Simulation summary

When the W-Rh-Pt compound WRh<sub>4</sub>Pt<sub>4</sub> (I4/mmm) is calculated with rMS-RPBEl, the DOS within ~0.2 eV of E<sub>F</sub> is 0.921 states/eV per atom.
We ran SCAN on neutral O in an interstitial position in Nb-Sn compound NbSn<sub>5</sub> (Pmma) (24-atom cell) and found that its DOS within ~0.4 eV of E<sub>F</sub> is 0.429 states/eV per atom.
When a neutral vacant C site in scandium manganese iron carbide ScMnFe<sub>2</sub>C (P4/mmm) (40-atom cell) is calculated with HSE06, the DOS within ~0.4 eV of E<sub>F</sub> is 0.362 states/eV per atom, the spin polarization P close to the Fermi level is -16.16 %, the total magnetic moment per cell is 34.53 Bohr magnetons and the maximum site-projected spin moment is 3.510 Bohr magnetons.
We ran PET-OMat-S (machine-learned potential) on Mn<sub>2</sub>Fe<sub>2</sub>PdPt<sub>5</sub>Ni<sub>6</sub> (Fmm2) and found that its aggregate shear-wave velocity V<sub>S</sub> is 2.607 km/s and its Θ<sub>D</sub> (elastic) is 366.4 K.
When CsTiSeS<sub>2</sub> (P-1) is calculated with r2SCAN+D3(BJ)-ATM+SOC, the harmonic average of the effective mass of holes over crystal directions is 1.357 m₀.
We ran r²SCAN on the barium gold tin arsenide Ba<sub>2</sub>Au<sub>2</sub>SnAs (P-6m2) and found that its length of lattice vector a is 4.641 Å and its lattice constant c is 9.621 Å.
We ran r2SCAN+SOC on C substituting for N in Zr6N (C2/m) (1 in 4) (remark: doubtful: it includes the strain energy of another functional's geometry) and found that its energy of substitution is 2.21 eV.
When the (110) surface plane of hafnium niobium germanide Hf<sub>2</sub>NbGe (P4/mmm) (7.4 Å film) is calculated with r²SCAN, the γ<sub>surf</sub> is 1.79 J/m2.
When a 2D sheet of HgTeSe<sub>2</sub> (C2/m) (3 layers) is calculated with MVS, the VBM depth below vacuum is 5.34 eV.
When the (10-10) surface plane of scandium sulfide Sc<sub>2</sub>S<sub>3</sub> (R-3c) (7.4 Å film) is calculated with r²SCAN, the VBM depth below vacuum is 6.60 eV.
We ran r²SCAN on a neutral Ca-on-Ba antisite in BaCaCuBiO5 (P4mm) (36-atom cell) and found that its DOS within ~0.4 eV of E<sub>F</sub> is 0.210 states/eV per atom, its total magnetic moment per cell is 0.000 Bohr magnetons and its maximum site-projected spin moment is 0.000 Bohr magnetons.
We ran LDA on the V-W-Mn compound V<sub>4</sub>W<sub>3</sub>Mn (P4/mmm) and found that its DOS within ~0.2 eV of E<sub>F</sub> is 0.588 states/eV per atom.